HSE06 gives a (100) film of RuRh4Pt4 (about 8 Å thick (on the ordered crystal's own axes), with Ni for the outermost Pt) a N(E) within ~0.2 eV of E$_F$ of 0.818 states/eV per atom.
HSE06 gives AuCo$_2$Sc$_4$ in #166 a N(E) within ~0.2 eV of E$_F$ of 0.385 states/eV per atom.